Simulation summary

[vdW-DF-cx] trigonal Y3Ir2NiAl3 [#157], neutral Al self-interstitial (Al_{i}), 27-atom cell, from the pure elements (remark: doubtful: it includes the strain energy of another functional's geometry): formation enthalpy = 2.18 eV
[AM05] Ge7Si [Pm], neutral Si-on-Ge antisite (site 6 of 7), 32-atom cell, Si-rich (remark: doubtful: it includes the strain energy of another functional's geometry): formation enthalpy = 0.05 eV
[HSE06+D3(BJ)] Hf4S5Se2Te [Cm], neutral S vacancy (site 2 of 5), 24-atom cell, from the pure elements (remark: doubtful: it includes the strain energy of another functional's geometry): formation enthalpy = 5.09 eV
[SevenNet-0 (machine-learned potential)] orthorhombic TaNb2W4Mo [#47], neutral W-on-Mo antisite defect (WMo), 32-atom cell, from the pure elements: formation enthalpy = 0.09 eV
[r2SCAN] tetragonal Sr2Mg4InGa3 [#115], neutral In-on-Ga antisite defect (InGa) (4-fold site), 30-atom cell, from the pure elements: formation enthalpy = -0.22 eV
[MACE-MPA-0 (machine-learned potential)] trigonal ScAl5N6 [#156], neutral N self-interstitial (N_{i}), 48-atom cell, from the pure elements: formation enthalpy = 2.56 eV
[PBEsol] trigonal ZrTi3Zn8 [#156], neutral missing Ti atom (VTi) (next to 4 Ti and 12 Zn), 36-atom cell, from the pure elements: formation enthalpy = 2.24 eV
[MS-B86bl] orthorhombic TaO2F [#74], neutral missing Ta atom (VTa), 32-atom cell, from the pure elements (remark: doubtful: it includes the strain energy of another functional's geometry): formation enthalpy = 14.85 eV